{"formula": "Al3Ba3Ge2Si", "sg": "R32", "xc": "revPBE+D3(BJ)", "remark": "doubtful: it includes the strain energy of another functional's geometry", "enthalpy of formation [eV/atom]": -0.41}
{"formula": "C4Ta3Ti", "sg": "Pmmm", "case": "hafnium-on-tantalum substitution (Hf_Ta) (site 2 of 2), 1 in 12", "xc": "AM05", "density of electronic states g(E) within roughly 0.4 eV on either side of the Fermi level [states/eV per atom]": 0.302}